Calculated properties

BaCuAsSe3 in P21/m, #11 | r²SCAN+rVV10 | electric field gradient (EFG) Vzz at barium nuclei -6.56 ×10²¹ V/m² | EFG asymmetry parameter η at the Ba site 0.15 | magnitude of the Ba quadrupole coupling constant 37.4 MHz | highest ν_NQR(Ba) 18.8 MHz | electric field gradient (EFG) Vzz at copper nuclei 1.63 ×10²¹ V/m² | EFG asymmetry parameter η at the Cu site 0.40